Simulation summary

chalcopyrite GaAlAs2, self-localized electron | r²SCAN (remark: no self-trapped carrier was found) | E_ST 0.00 eV
β-Si3N4 [P63/m], interstitial P | HSE (remark: further charges may be stable) | ε(0/−) − E_v 3.12 eV | E_c − ε(0/−) 2.65 eV | ε(−/3−) − E_v 4.35 eV | E_c − ε(−/3−) 1.42 eV
Cu2InGaS4 (copper indium gallium sulfide) [I-4], v_Ga center | r2SCAN with HSE06 band edges (remark: further charges may be stable) | ε(2−/3−) − E_v 1.63 eV | E_c − ε(2−/3−) 0.04 eV
MgTaBiO6 [P42/mnm], statistically disordered mixed crystal | r²SCAN | heat of formation -2.24 eV/atom
La4PdO7 (lanthanum palladium oxide) [C2/m], (0 1 0) face, La4PdO7 termination above La4PdO7 | r²SCAN | surface energy 1.20 J m⁻²
Ba4La3F17 (barium lanthanum fluoride) [P1], Ba_La center, site at 0.34 0.21 0.91, multiplicity 1, Wyckoff letter a | r2SCAN with HSE06 band edges (remark: further charges may be stable) | ε(0/−) − E_v 2.38 eV | E_c − ε(0/−) 5.89 eV
Rb2GeS3 [C2/m], F_S center, Wyck. 4i, x/a = 0.39, y/b = 0, z/c = 0.59 | r2SCAN+rVV10 with HSE06 band edges | emission bandwidth at room temperature for hole capture by a center of charge -1 0.58 eV
2H-MoS2, v_Mo–Cl_S pair | HSE (remark: Cl_S–v_Mo(-3) may not be converged) | ε(2−/3−) − E_v 1.42 eV | E_c − ε(2−/3−) 0.02 eV